Simulation summary

Within DFT (r2SCAN), Cd solute atom at the [001] symmetric tilt Σ5 (210) grain boundary in face-centred cubic Al (on an Al site at a distance of 2.9 Å from the grain boundary plane, 1 solute atom per 0.89 nm² of boundary) (remark: this method missed its lab check) is found to have an E_seg relative to a substitutional site in bulk Al (negative if bound) of -0.05 eV.